Simulation summary

1. excess Rh atom dissolved in P-doped SiO2 glass with P:Si of 1:8, charge 0 e, most stable site in each amorphous cell, cell-averaged: DFT-r2SCAN (remark: not checked against measurements; the glass is a bond-switching model) solution energy (against bulk Rh) 3.19 eV, solution energy (against a free Rh atom) -2.22 eV
2. α-cristobalite SiO2(101) with a single-silanol density of 4.9 nm⁻², gain peak (mostly the Mo-H stretch of MoH bonded to three Cl and O) in the infrared difference spectrum (after less before, reacting groups only, field normal to the surface, 20 cm-1 line width) of the step O-MoCl4* + SiH4 → O-MoHCl3* + SiH3Cl (earlier: MoCl5 binds at O-H and loses Cl as HCl), slab model with a cell area of 1.6 nm²: r2SCAN+rVV10 (remark: such values missed their lab check in r2SCAN+rVV10; noisy force constants; the product may have lower forms) harmonic wavenumber 1993 cm-1
3. bare InP(110) surface, F atom (in F5W; bonded to W; F-W 1.88 Å) of the adsorbed product of the step WF6 → WF5* + F*, at a coverage of 0.68/nm²: r2SCAN on r2SCAN+rVV10 geometries (remark: the product may have lower forms) Bader charge of F (ground state) -0.59 e
4. a-Ga-Zn-O (cation ratio Ga:Zn = 1:1), O atom (bonded to 1 Ga and 2 Zn; 2.64 Å from the defect) at an O vacancy (charge 0; the missing O was bonded to 2 Ga and 1 Zn; nearest metals Zn at 1.4 Å, Ga at 1.7 Å, Ga at 3.0 Å, Ga at 3.1 Å and Ga at 3.4 Å): HSE06 on r2SCAN geometries (remark: such values missed their lab check; a learned potential made the glass) quadrupole coupling C_Q of ¹⁷O 4.69 MHz
5. a-In-Ga-O (cation ratio In:Ga = 1:5), O atom (bonded to 3 Ga; 3.29 Å from the defect) at an O vacancy holding one H (charge +1; as H on metal; the missing O was bonded to 1 In and 2 Ga; nearest metals Ga at 1.8 Å, In at 2.3 Å, Ga at 3.0 Å, Ga at 3.6 Å and Ga at 3.7 Å): DFT-r2SCAN (remark: not checked against measurements; a learned potential made the glass; includes a lasting rearrangement of the glass; without the cell's charged background, about 0.2 eV higher per unit of positive charge; with the core hole its sign may differ) initial-state O 1s binding-energy shift (relative to its element's mean in the defect-free film) 0.25 eV, initial-state O 1s binding-energy shift (relative to the same atom without the defect) -0.05 eV
6. 4H-SiC, nearest-neighbor H_i–B_C pair, k configuration on the C sublattice, M(q = -1) = 1 μ_B, M(q = -2) = 0 μ_B: DFT-HSE06 (remark: one charge is never the lowest (negative U); the pair isn't bound at some charges; such energies were too low in their lab check) vertical photoionization energy (electron release from charge -2) 1.82 eV, vertical emission energy if radiative (hole capture at charge -2) 1.32 eV
7. germanium interstitial in amorphous Si2N2O, q = +2, E_F = E_g/2 above the VBM, average of the lowest-energy sites of all cells: DD-PBE0 on r2SCAN geometries (remark: not checked against measurements; a learned potential made the glass; the guest binds to a flaw of the glass in some cells) solution energy (against a free Ge atom) -0.81 eV
8. monolayer SnS2 on a polar monolayer of α-In2Se3-type In2Te3, 2×2 on √3×√3 cells, rotated by 30°, the polar layer strained to fit, as the polar layer's dipole switches from away from SnS2 to toward it: rev-vdW-DF2 with spin-orbit coupling (remark: not checked against measurements; rough, as the gap is nearly or fully closed) change in the mean electrostatic potential at SnS2's atoms relative to the polar layer's 0.251 V
9. Si dangling bond (Si_2O≡Si•) near the interface of the HfO2/SiO2 stack with Si(001) (model 2), 0.5 Å into the Si from interface 4, the lower (001) face of Si against SiO2, total charge 0, reaction: Si-H → H in one of that atom's back bonds: HISS + transition-state theory with a kT/h prefactor (remark: one path at one site in one model; the same calculation in HSE06 missed its lab check) log10 of the zero-point-corrected forward rate per second (at 125 °C) -15.0, log10 of the zero-point-corrected forward rate per second (at 400 °C) -3.3
10. interstitial oxygen near the interface between amorphous Al2O3 and the underlying amorphous SiO2, within amorphous Al2O3, 0.9 Å off interface 2, attached to 4 Al in charge state q = +2, to 4 Al in charge state q = -2: DFT-HSE06 (remark: one site in one model; a metastable level; the glass itself may hold the carrier; the defect moves or rebonds away from this site; not converged with the cell's size; an unsure charge correction; this method missed its lab check; includes rebonding) vertical level above valence band of amorphous Al2O3 (charge +2 to +1) 5.28 eV, relaxation energy after the vertical transition (charge +2 to +1) 4.76 eV, mass-weighted displacement ΔQ between the charge states (+2/+1) 11.7 amu^½ Å
11. a-Si3N4 surface at coverages of 4.3 nm⁻² for NH2 and 4.3 nm⁻² for NH, etch step (*N)2(*NH)Si(OH) + H2O(g) + H2O(g) → (*N)2Si(OH)2···*NH2 + H2O(g) (H2O adding across the Si-N back bond (to *NH), with a second H2O as the proton's relay), at the reacting Si, whose initial neighbours O, N, N and N sit at 1.64, 1.71, 1.79 and 1.86 Å, lateral cell area 1.16 nm²: RPBE//r2SCAN+rVV10 (remark: r2SCAN+rVV10 missed its lab check on barriers; a lower path may exist; its edge-sharing tetrahedra may be unusually reactive; one patch of a glass that a learned potential made; one site of one small amorphous model; other bonds change too; the surface is metastable, as it has a lower form) activation barrier (from the adsorbed state) 1.86 eV, transition-state energy (relative to the separated reactants) 1.33 eV, reverse barrier (from the adsorbed products) 3.64 eV
12. CoSi2 (#225), added Sb atom, having replaced one Si by kick-out, that Si pushed off its site: LAK + defect scattering theory (remark: not checked against measurements; less reliable, as a host atom has left its site; probably only metastable against splitting into two defects) residual resistivity in the dilute limit 16.3 μΩ cm per at.%
13. defective monoclinic ZrO2 (P21/c) containing non-charge-compensated O vacancies, 1.56% of O sites, in its most stable orientation for a coherent match to the (001) plane of the polar polymorph under 0% biaxial strain, Zr32O63 supercell: DFT (LDA) (remark: not checked against measurements) energy relative to the polar Pca21 film -29.9 meV per formula unit
14. a-Ga-Zn-O (cation ratio Ga:Zn = 5:1), O atom (bonded to 3 Ga at 1.82 to 1.95 Å) (the lower in coupling of 2 such), sample 3, generated by quenching, no defect introduced: HSE06 on r2SCAN geometries (remark: such values missed their lab check; a learned potential made the glass) quadrupole coupling C_Q of ¹⁷O 5.83 MHz
15. gas-phase ligand exchange via proton transfer MoI4 + HN(CH3)2 → Mo(N(CH3)2)I3 + HI: r2SCAN-D4//ωB97X-D3(BJ) (remark: the same calculation in ωB97M-V missed its lab check on activation energies; the saddle lies below the separated products) activation enthalpy at 298 K (from separated reactants, triplet path) 15.7 kJ/mol
16. the reaction SiCl4* → SiCl3* + Cl* on Si-terminated tetragonal WSi2(112) precovered with 7.2 N per nm², 1.24 nm² cell: RPBE//rev-vdW-DF2 (remark: the surface itself rearranges; the barrier may be too high, as the path starts above the reactants' lowest state; the saddle has no imaginary mode on a rigid slab; the layer rearranges into a higher form than its reference, and a lower one may exist) reverse activation barrier from the separately adsorbed products 2.85 eV
17. CH3OH* → CH2OH* + H* on Rh(100): rev-vdW-DF2 (remark: this method missed its lab check) activation barrier from the adsorbed reactant 0.48 eV, energy of the transition state relative to the gas-phase reactant -0.19 eV
18. an adatom of Si on free-standing monolayer 1T-SnS2: rev-vdW-DF2 (remark: depends on the cell's size; at one charge the adatom has sunk in, nearly as a split interstitial; the same atoms are lower as another defect; such values missed their lab check) transition level above valence band (0/-1) 2.19 eV, transition level below conduction band (0/-1) -0.71 eV, transition level relative to the vacuum level (0/-1) -4.75 eV
19. a-InGaZnO (In:Ga:Zn = 1:1:2), H atom (neighbours Zn at 1.70 Å (which has 3 O), Zn at 1.75 Å (4 O); nearest O at 2.58 and 2.83 Å) at an O vacancy with one H 4.8 Å away (charge -1; as H on metal; the missing O was bonded to 1 In and 2 Zn; the metals nearest to the vacant site are In at 1.4 Å, Zn at 2.0 Å, Zn at 2.5 Å, Zn at 3.1 Å and Zn at 3.3 Å): LAK on r2SCAN geometries (remark: such values missed their lab check, which had only other elements; a learned potential made the glass; metals trap two of the electrons, and in HSE06 such forms are almost never as stable as charge +1) quadrupole coupling C_Q of ²H -0.037 MHz, field-gradient asymmetry η 0.71
20. gaseous ZnMe(tBu), name: (tert-butyl)(methyl)zinc: CCSD(T)//ωB97X-D3(BJ) vertical ionization energy 8.43 eV
21. freestanding TiO2 thin film with (100) surfaces and 6 cation layers derived from the orthorhombic α-PbO2-type structure (Pbcn), indexed with a = 4.5 Å, b = 5.5 Å, c = 4.9 Å, coverage of 1 HF per 27 Å² on each surface: r2SCAN+rVV10 (remark: not checked against measurements) surface stress along the cell's 4.88 Å edge (positive if tensile) -3.46 N/m, surface stress perpendicular to the cell's 4.88 Å edge (positive if tensile) -0.83 N/m, magnitude of the shear surface stress along the cell's 4.88 Å edge 0.00 N/m
22. the reaction SiH2Cl2* → SiHCl2* + H* on Si-terminated NbSi2(10-12) precovered with 7.8 CH3 per nm², 1.53 nm² cell: harmonic transition-state theory on r2SCAN+rVV10//rev-vdW-DF2 (remark: the same calculation in rev-vdW-DF2 missed its lab check on clean surfaces' barriers; the surface itself rearranges; the layer rearranges into a higher form than its reference, and a lower one may exist; may include a further rebuilding of the surface; the barrier may be far too high, as the top wasn't joined to the reactant; no saddle, as the path falls straight to the products) log10 of the backward rate constant in s⁻¹ (300 °C, per site at unit coverages) 2.7
23. bare Cu(100), C atom (in C6H16NSi; bonded to 3 H and C; one of 4 alike) of reacted SiH3(NiPr2) (split into C6H16NSi (on Cu) and H (on Cu)), coverage 0.99 per nm²: RPBE ΔSCF on r2SCAN+rVV10 geometries (remark: not checked against measurements; other products may be lower; the hole is probably overscreened in this small cell; a charge-transfer final state, so the main line may lie higher) core-level C 1s binding-energy shift (relative to C bonded to 3 H and C in gaseous SiH3(NiPr2), after adding the adsorbate-free surface's work function) -0.79 eV
24. ordered Hf0.5Zr0.5O2 (#7), nearest-neighbor H_i–F_O pair, O site, 1 Hf + 2 Zr neighbours at a mean 2.11 Å, net moment 0 μB at charge +2 and 1 μB at charge +1: HSE06 + one-dimensional multiphonon theory (remark: one charge is never the lowest (negative U); the pair isn't bound at some charges; from an extrapolated curve; near or past the s-wave limit, so it only shows fast capture; such values missed their lab check badly, and real capture can be far faster) direct multiphonon capture cross-section at 300 K (electron capture at charge +2) 3e-13 cm², direct multiphonon capture cross-section at 150 K (electron capture at charge +2) 5.6e-13 cm², direct multiphonon capture cross-section at 450 K (electron capture at charge +2) 2.1e-13 cm², direct multiphonon capture coefficient at 300 K (electron capture at charge +2) 2.6e-06 cm³/s, activation energy of the capture cross-section near 300 K (electron capture at charge +2) -0.02 eV
25. otherwise clean GaN(10-10), with one Si atom in the nearest like top site that isn't bonded to the site, reaction H* + H* → H2(g) (recombinative desorption) at two bonded surface atoms (Ga-H and N-H), 1.32 nm² cell: r2SCAN+rVV10 Bader charge of the reacting Ga atom at the transition state 1.63 e, Bader charge of the reacting N atom at the transition state -1.60 e
26. bixbyite In2O3 (Ia-3), interstitial N, net spin 0 μB at charge +3 and 1 μB at charge +2: HISS (remark: this method missed its lab check) transition level above valence band (+3/+2) 1.33 eV, transition level below conduction band (+3/+2) 2.21 eV
27. Ir(acac)(CO)2* → Ir(acac)(CO)* + CO* step on iridium (111) bearing 15.5 Zn per nm², 1.61 nm² cell, acac: acetylacetonate: optB88-vdW//rev-vdW-DF2 (remark: the same calculation in rev-vdW-DF2 missed its lab check on clean surfaces' barriers; it binds differently on the clean surface) energy of the transition state less that on the clean surface, both relative to the gas 2.67 eV
28. a-In-Ga-O (cation ratio In:Ga = 1:1), O atom (bonded to 1 In and 2 Ga; 3.34 Å from the defect) at interstitial H (charge -1; as a hydroxyl; nearest metals Ga at 2.4 Å, In at 2.5 Å, In at 2.6 Å, Ga at 3.1 Å and In at 3.2 Å): DFT-r2SCAN (remark: not checked against measurements; a learned potential made the glass; metals trap two of the electrons, and in HSE06 such forms are almost never as stable as charge +1; includes a lasting rearrangement of the glass; without the cell's charged background, about 0.2 eV higher per unit of positive charge; with the core hole its sign may differ) initial-state O 1s binding-energy shift (relative to its element's mean in the defect-free film) -0.29 eV, initial-state O 1s binding-energy shift (relative to the same atom without the defect) -0.49 eV
29. MgO (#225), nearest-neighbor Ti_Mg–F_O pair, 0 charge state, S = 3/2, symmetry close to Cs: DD-PBE0 on HSE06 geometries net spin on all the F atoms 0.12 electrons, net spin on all the Mg atoms 0.30 electrons, net spin on all the O atoms 0.40 electrons, net spin on all the Ti atoms 2.19 electrons
30. zinc blende ZnS (#216), Ti_Zn defect, net magnetization 0 μB (q = +2), 1 μB (q = +1): DD-r2SCAN (remark: such values missed their lab check) relaxation energy (charge +2, from the geometry of charge +1) 0.50 eV, Huang Rhys factor (charge +2, from the geometry of charge +1) 16, effective phonon energy (charge +2, along the +2/+1 configuration coordinate) 30 meV, relaxation energy (charge +1, from the geometry of charge +2) 0.52 eV, Huang Rhys factor (charge +1, from the geometry of charge +2) 16, effective phonon energy (charge +1, along the +2/+1 configuration coordinate) 30 meV
31. a single Au adatom on W(110) under 1.5% of biaxial compression: RPBE (remark: the same calculation in r2SCAN+rVV10 missed its lab check on metal adatoms) adsorption energy from the free atom (negative if bound) -3.164 eV
32. a-InGaZnO (In:Ga:Zn = 3:2:1), O atom (bonded to 3 Ga; 3.07 Å from the defect) at an O vacancy (charge 0; the missing O was bonded to 1 In, 1 Ga and 1 Zn; nearest metals Zn at 2.1 Å, In at 2.3 Å, Ga at 2.5 Å, Ga at 2.6 Å and Zn at 3.2 Å): DFT-r2SCAN (remark: such values missed their lab check; a learned potential made the glass) quadrupole coupling C_Q of ¹⁷O 5.68 MHz, field-gradient asymmetry η 0.42